First-principles data

PBE0-D3(BJ) run on gas-phase reaction CHF3 → CHF2 + F finished: reactant C-F distance to the leaving group = 1.332 angstrom, total Mayer-Wiberg bond order to the leaving ligand = 0.91, relaxed force constant of the bond that breaks = 573 N/m, net Bader charge on the leaving group in the reactant = -0.66 e, electronic bond dissociation energy without fragment relaxation = 532 kJ/mol